Simulation summary

| compound | case | method | remark | relative potential energy (reference: substrate at rest, projectile far from the surface) [eV] |
|---|---|---|---|---|
| Cl/Si(100)-(2×1) (two Cl per dimer, one on each atom) | one impact of a neutral 25 eV H atom, impinging along the normal, aimed 0.1 Å from the highest Si, with the line 0.75 Å from an Cl atom 1.9 Å over the top and 0.10 Å from an Si atom in the top level, surface at 0 K, at maximum projectile force | r²SCAN+rVV10 on r²SCAN geometries | not checked against measurements; one trajectory, not a mean | 14.43 |